First-principles data

Compound	Space group	Theory	Remark	Formation energy referenced to the I222 phases of CaAg2SiSe4 and CaAg2SiS4 [meV atom⁻¹]
triclinic CaAg2SiSe3S	#1	TM	doubtful: it relaxed to a cell whose proportions differ from the given one's by over 8%	0.868
CaAg2SiSe2S2	C2	TM	-	2.843